compound  symmetry  system  functional  calculated bandgap energy [eV]
MnFePd3Co3  P2/m  +4.5% biaxial strain in the (010) plane  PBEsol  0.0
Mo1 Sn1 Te4  P2/m  -  PBE  0.0